Computed values

When the (111) surface of L12 FeNi3 (space group Pm-3m) (8.1 Å film) is calculated with DFT (PBEsol), the E_vac − EF is 5.16 eV.

When a CoGeNiSi(100) slab (space group P2₁) (9.1 Å thick film) is calculated with r²SCAN+rVV10, the E_vac − EF is 4.68 eV.

We ran DFT (PBEsol) on a (10-11) film of AlB₂ (≈12 Å thick, Al → Zr substitution at the outermost Al sites) and found that its E_vac − EF is 3.95 eV.

When a (001) film of AsY (film thickness ~12 Å) is calculated with r2SCAN meta-GGA, the E_vac − EF is 3.93 eV.